First-principles data

| Crystal | Case | Functional | Remark | Distance from Mg to Si (the 3rd nearest Si among the neighbors of Mg and of its starting site) [Å] | Stretching force constant between Mg and Si (the 3rd nearest Si among the neighbors of Mg and of its starting site) [eV/Å²] | Distance from Mg to Si (the 4th nearest Si among the neighbors of Mg and of its starting site) [Å] | Stretching force constant between Mg and Si (the 4th nearest Si among the neighbors of Mg and of its starting site) [eV/Å²] |
|---|---|---|---|---|---|---|---|
| 4H-carborundum | Mg<sub>C</sub> defect, 4H polytype, quasi-cubic (k) C site, neutral, Mg relaxed off the site, like an interstitial beside a vacancy | DFT-PBEsol | from a small supercell, whose images affect the defect strongly | 2.28 | 11.1 | 2.77 | 2.2 |